LiSiB [Pnma], (100) facet | r2SCAN meta-GGA | surface energy 0.70 J/m2
V₅Ni₂Ru [P4/mmm] | r2SCAN meta-GGA | mean energy of a set of vacancies 1.99 eV
RuAl₂ [P6₂22] | r2SCAN meta-GGA | shear modulus 114 GPa | Young's modulus 283 GPa
KZnAs [P6₃/mmc] | HSE06 hybrid DFT | theoretical band gap 1.16 eV